First-principles data

r2SCAN ΔSCF on r2SCAN+rVV10 geometries run on OH-terminated α-cristobalite SiO2(101) bearing 4.9 single Si–OH groups per square nanometer, C atom (in C11H13Hf; bonded to 3 H and Hf) of the adsorbed product of the step O-H* + HfCp2Me2 → O-Hf(C5H5)2Me* + CH4, coverage 0.61 × 10¹⁴ cm⁻² (remark: its lab check passed, but had no case like this; the product may have lower forms) finished: C 1s BE (vs. E_vac of the adsorbate-free surface, one-point calibration to experiment) = 288.84 eV